Simulation summary

With DFT-PBE, we obtain for In3B3P5As (P3m1) a formation energy from the elements of 0.17 eV per atom. With MACE-MPA-0 (machine-learned potential), we obtain for L12 NbZn3 (Pm-3m) an incompressibility of 168 GPa. With DFT-PBE, we obtain for GaNaO2 (P6_3/mmc) a density of 4.040 g/cm3, an average nearest-neighbor distance of 2.066 Å, an a of 3.068 Å, a c-axis lattice parameter of 12.58 Å and a ⟨dNN⟩ (Na site, 2-fold coordination) of 2.113 Å. Measurements on GaNaO2 (β-NaFeO2 type, Pna21) find a density of 3.91 g/cm³. With DFT-PBE, we obtain for In2N4ScY (Fmmm) (uniaxially strained by +3% along [010], zero transverse strain) a computed band gap Eg of 0.95 eV. Calculations on C2HgPbTi4 (P-6m2) (+0.5% (11-20) biaxial strain) with r2SCAN+rVV10 yield a computed band gap Eg of 0.00 eV. With DFT-PBE, we obtain for cinnabar HgTe (P3121) a relative energy E_rel (reference: P3221 structure) of -0.12 meV atom⁻¹. Calculations on WMoSe4 (Pmma) with PBE+D3(BJ) yield a volume per atom of 19.8 Å³/atom. Calculations on Cu2GaO4Sc (P-3m1) (uniaxially strained by +1.6% along [0001]) with MACE-MPA-0 (machine-learned potential) yield a volume per atom of 12.5 Å³/atom. With MACE-MPA-0+D3(BJ) (machine-learned potential), we obtain for In2Al2PSb3 (Pmm2) a Voigt–Reuss–Hill shear modulus of 21.87 GPa, an E_VRH of 58.15 GPa, a Poisson's ratio from the Hill-averaged bulk and shear moduli of 0.330, a Vickers hardness (empirical model) of 3.302 GPa, an isotropic aggregate VP of 4.206 km s⁻¹ and a transverse sound velocity vt of the polycrystalline aggregate of 2.121 km s⁻¹. With DFT-PBE, we obtain for FeSi-type OsSi (P2_13) a Poisson's ratio from the Hill-averaged bulk and shear moduli of 0.314. Calculations on PbMgS2 (P-6m2) with rev-vdW-DF2 (remark: doubtful) yield a N(E) within ~0.2 eV of EF of 0.150 states/eV per atom. With rev-vdW-DF2, we obtain for WSeTe (P-6m2) (+0.75% biaxial strain in the (0001) plane) a volume per atom of 23.9 Å³/atom. With PET-OMat-S (machine-learned potential), we obtain for HfCoNiSi2 (I-4m2) (+1.5% biaxial strain in the (100) plane, other dimensions held) a strain energy of 7.506 meV atom⁻¹ and an average of the two in-plane principal stresses (tension taken as positive) of 5.770 GPa. Calculations on S3TeVW (P3m1) (cell parameters taken from WMoS3Te) with DFT (LDA) yield a total magnetic moment per atom of 0.01 μ_B/atom. Calculations on ordered Ta0.5Nb0.5N (P-6) with PET-OMat-S (machine-learned potential) yield an incompressibility of 306 GPa. With DFT-PBE, we obtain for CuS2V (P-3m1) (remark: not the ground state) a N(E) within ~0.2 eV of EF of 0.967 states/eV per atom, an average Fermi velocity of 1.275 10⁵ m/s, a spin polarisation near the Fermi level of 91.93 % and a maximum spin magnetic moment on a single atom of 1.667 μB. Calculations on a freestanding sheet of PtSe2 (in-plane strain: +3%, biaxial) with PBE+SOC yield a strain energy of 18.89 meV atom⁻¹ and an average in-plane stress σ2D (+ tensile, − compressive) of 2.401 N/m. Calculations on Al9Fe2K (P6/mmm) with DFT-PBE yield a formation energy from the elements of -0.19 eV per atom. With DFT-PBEsol, we obtain for rock-salt AgCl (+1.5% shear, axes [001] and [110]) a computed band gap Eg of 0.71 eV. Experiment gives unstrained AgCl (Fm-3m) a band gap of 3.2 eV (indirect). Calculations on AgAuNi4Sn4 (Pm) (uniaxially strained by -1.2% along [010]) with DFT (LDA) yield a maximum first-shell Ni–neighbour separation r_max of 2.817 Å and a mean transverse strain ε_trans of 0.423 %. Calculations on GaInO3 (R3c) (+1.5% (0001) biaxial strain) with GLLB-SC yield a computed minimum direct energy gap of 3.525 eV. Experimentally, unstrained GaInO3 (β-Ga2O3 type, C2/m) has a band gap of 3.3 eV (approximate). Calculations on FeNiPt (I4mm) with EAM (force field) (remark: without LO-TO splitting) yield a highest Γ-point phonon frequency of 277 1/cm. Calculations on GdOBr (P4/nmm) (-1% biaxial strain in the (001) plane) with SevenNet-l3i5+D3(BJ) (machine-learned potential) yield a volume per atom of 20.4 Å³/atom. With GLLB-SC, we obtain for cubic O3SrTi (-1.5% (111) biaxial strain) (remark: doubtful) a hole effective mass mh* harmonically averaged over directions of 1.452 m_0. Calculations on a freestanding sheet of GaN with MS2 yield a computed minimum direct energy gap of 2.519 eV. With DFT-PBEsol, we obtain for ordered Ge0.25Si0.75O2 (Immm) (under 2 GPa) a maximum first-shell O–neighbour separation r_max of 1.877 Å and a volumetric strain of -0.725 %. Calculations on O6TiY3 (P-62m) ((0001) biaxial strain, ε∥ = +2.25%, ε⊥ = 0) with DFT-r2SCAN yield a N(E) within ~0.2 eV of EF of 0.398 states/eV per atom, a spin polarisation near the Fermi level of 79.56 %, a maximum spin magnetic moment on a single atom of 0.667 μB and an average of the two in-plane principal stresses (tension taken as positive) of 4.745 GPa. Calculations on a freestanding sheet of ordered AgGaSe0.5S0.5Te with PBEsol+D3(BJ) yield a computed band gap Eg of 0.00 eV. Calculations on CoCu2Ni2 (R-3m) with WC yield a N(E) within ~0.2 eV of EF of 0.951 states/eV per atom, a spin polarisation near the Fermi level of -64.09 % and a maximum spin magnetic moment on a single atom of 1.743 μB. With DFT (LDA), we obtain for PdSi (Pm-3m) a formation energy from the elements of -0.35 eV per atom. In experiments on PdSi (Pnma), the formation enthalpy is -57.7 kJ/mol (298 K). Calculations on HfSnO4 (R-3m) with LDA (VWN) yield a computed band gap Eg of 2.28 eV. With DFT-PBEsol, we obtain for LiCu4PSb2 (P4/mmm) a formation energy from the elements of -0.01 eV per atom.